BOBr in #87 by r2SCAN meta-GGA -> formation energy -1.6 eV per atom
LuAsO4 in #63 by GGA-PBE -> formation energy -2.2 eV per atom
Hf3NiN in #63 by r2SCAN+rVV10 -> formation energy -1.1 eV per atom
Mg2Ni3O8 in #166, no spin by r2SCAN+U -> formation energy -1.5 eV per atom
EuPtCd in #62 by r2SCAN meta-GGA -> formation energy -0.8 eV per atom
NbNiAl in #216 by GGA-PBE -> formation energy -0.4 eV per atom
MgGeN2 in #122 by r2SCANh -> formation energy -0.7 eV per atom
Co2CrF6 in #136 by PBE+U -> formation energy -2.5 eV per atom
RbBiS2 in #166 by GGA-PBE -> formation energy -0.8 eV per atom
NiIn2S4 in #164 by r2SCAN+rVV10 -> formation energy -0.6 eV per atom
VF3 in C2/c by r2SCAN meta-GGA -> formation energy -3.2 eV per atom [expt.: VF3 (R-3c): formation enthalpy = -1297 kJ/mol (298.15 K)]
KTaF6 in #225 by HSE06 hybrid DFT -> formation energy -3.4 eV per atom
Li4SbS2I3 in #4 by r2SCAN+D4 -> formation energy -1.1 eV per atom
LaLuIr4P4 in #123 by r2SCAN meta-GGA -> formation energy -1.0 eV per atom
CsIO4 in #88 by r2SCAN meta-GGA -> formation energy -0.8 eV per atom
FeF4 in Cmce by r2SCAN+U -> formation energy -2.1 eV per atom